DFT results

Al3Dy3RuSi2 in P-62m / DFT (PBE) (remark: 4f moments left out) / net magnetic moment μ: 0.0 μ_B/atom
CaCuC<sub>2</sub>O<sub>6</sub> in P2<sub>1</sub>/c, no. 14 / r2SCAN meta-GGA (remark: the magnetic order is undecided) / net magnetic moment μ: 0.1 μ_B/atom
Ni<sub>3</sub>Co<sub>2</sub>La in P6/mmm, no. 191 / DFT (PBE) / net magnetic moment μ: 0.6 μ_B/atom
Nb<sub>2</sub>EuKO<sub>6</sub> in Imm2, no. 44 / r2SCAN meta-GGA (remark: the magnetic order is undecided) / net magnetic moment μ: 0.7 μ_B/atom
MgAc<sub>2</sub>S<sub>4</sub> in Fddd, no. 70 / r2SCAN meta-GGA / net magnetic moment μ: 0.0 μ_B/atom
CO<sub>2</sub>Br<sub>2</sub> in P2<sub>1</sub>/c, no. 14 / r²SCAN+rVV10 / net magnetic moment μ: 0.0 μ_B/atom
NaCl-type LiI / HSE06 hybrid DFT / net magnetic moment μ: 0.0 μ_B/atom
SrZn(CO3)2 in I-42d / r2SCAN meta-GGA / net magnetic moment μ: 0.0 μ_B/atom
Mn2Rh2B in P4/mmm / r2SCAN meta-GGA / net magnetic moment μ: 0.0 μ_B/atom
CsCr2F6 in Pnma / r²SCAN+U (remark: the magnetic order is undecided) / net magnetic moment μ: 0.8 μ_B/atom
Mo<sub>3</sub>CuSe<sub>4</sub> in P-1, no. 2 / r²SCAN+rVV10 / net magnetic moment μ: 0.0 μ_B/atom
AlK<sub>2</sub>F<sub>5</sub> in P4/mmm, no. 123 / r²SCAN0 / net magnetic moment μ: 0.0 μ_B/atom